formula & space group & case & theory & remark & surface energy σ [J/m²] \\
\hline
(01-18)-oriented BaCa2(AsO4)2 surface & R-3 & - & r2SCAN & - & 0.7 \\
CsBO2 & I4/mcm & (001) surface & r2SCAN & - & 0.2 \\
(102)-oriented PbZr2O2 surface & I4/mmm & - & r2SCAN & - & 1.0 \\
MnAl4N5 & I-4 & (231) surface & r2SCAN & - & 2.4 \\
lithium triborate (LiB3O5) & P21 & (101) surface plane & r2SCAN & - & 0.4 \\
CuOsO3 & R-3c & (10-14) surface & r2SCAN & - & 1.1 \\
(230)-oriented Li2AgVO4 surface & Pmn21 & - & r2SCAN & - & 0.5 \\
MnAl3N4 & Cm & (10-1) surface & r2SCAN & - & 2.2 \\
(102)-oriented LuYCo2C2 surface & Pmmm & - & r2SCAN & - & 1.9 \\
(113)-oriented Rh3PtAl4 surface & P4/mmm & - & r2SCAN & - & 1.8 \\
(110)-oriented γ-iron disilicide surface & - & - & r2SCAN & perhaps lowered by a distortion & 1.5 \\
(111)-oriented fluorite-type cobalt disilicide surface & Fm-3m & spin-restricted & r2SCAN & - & 1.7 \\
(010)-oriented RbCdInBi2 surface & P21/m & - & r²SCAN+rVV10 & - & 0.4 \\
MnIrB & P-62m & (21-31) surface & r2SCAN & - & 2.1 \\
Cu2MnAl Heusler alloy & Fm-3m & (331) surface & r2SCAN & - & 1.7 \\
(111)-oriented ScNi4S2 surface & P42/mnm & spin-restricted & r2SCAN & - & 1.1 \\
Zr3O & Imma & (031) surface & r2SCAN & - & 1.8 \\
Mn2NbSi & Fm-3m & (111) surface & r²SCAN+rVV10 & - & 2.3 \\
(001)-oriented K3Na2SiP3 surface & Cmce & - & r2SCAN & - & 0.2 \\
(001)-oriented Nb2V4O9 surface & P1 & - & r2SCAN & - & 1.4 \\
(110)-oriented L12-ordered Mn3Ir surface & - & - & r2SCAN & - & 2.2 \\
(0001)-oriented MnGeTe3 surface & R-3 & - & r2SCAN & - & 0.1 \\
lithium borocarbide (LiBC) & P63/mmc & (0001) surface plane & r2SCAN & may be polar & 2.1 \\
(20-25)-oriented Ti2W3C3 surface & R-3m & - & r2SCAN & - & 2.4 \\